Simulation summary

crystal & space group & functional & ΔE$_{f}$ [eV/atom] \\
\hline
trigonal Rh$_{5}$Co & No. 164 & MACE-MPA-0 (machine-learned potential) & 0.04 \\
rhombohedral CuTePSe & No. 160 & DFT-PBEsol & 0.11 \\